Simulation summary

crystal & space group & theory & directional harmonic mean hole mass ⟨1/mh*⟩⁻¹ [m₀] \\
\hline
Sc2YGaN4 & R3m & DFT-LDA & 0.626 \\